Fe2Co5Ni5 in C2/m by DFT (r2SCAN) → surface energy of the most stable facet and termination 2.25 J/m^2, WF of the most easily formed facet in its most stable termination 4.92 eV
zinc blende ZnSe in F-43m, cubic, (110) surface by the study of adsorption in HSE06 (starting from r2SCAN's structures) → HSE06 adsorption energy of CO -0.21 eV